DFT results

TiCeRbS4 (space group P2_1/m, monoclinic) was studied in r²SCAN+rVV10, where its energy separation to the next valence band of the same spin equals 0.00 eV and its splitting between the highest spin-up and highest spin-down valence states equals 1.32 eV.
Within DFT (r2SCAN), Ga3MgSc2 (space group Fmmm, orthorhombic) is found to have a principal component of the electric field gradient at the magnesium site of 1.94 ×10²¹ V/m², an EFG asymmetry parameter η at the Mg site of 0.08, a Mg NQCC (absolute value) of 9.32 MHz and a highest zero-field quadrupole resonance frequency of the Mg nuclei of 2.79 MHz.
Within DFT (r2SCAN), TiCuTlSe3 (space group P2_1/m, monoclinic) is found to have a ΔE_hull of 7 meV atom⁻¹, a cohesive energy of 3.91 eV atom⁻¹, a density of 6.59 g cm⁻³ and a ΔH_f (incl. SOC) of -0.841 eV atom⁻¹.
Within r²SCAN shifted to the HSE06 gap, PtK2O2 (space group Cmc2_1, orthorhombic) is found to have a long-wavelength index of refraction of 1.98, an ion-clamped dielectric constant of 3.91, a RI at 589 nm of 2.03, a zero-frequency electronic birefringence Δn(0) of 0.185, a birefringence at 589 nm of 0.208 and an Abbe number V_d of 27.